DFT results

Calculations on SnLiF<sub>5</sub> (C2/c, No. 15) with the RPA on the rivals' mixture (on r2SCAN's orbitals) yield an energy above the rivals' mixture by the RPA of 10 meV per atom.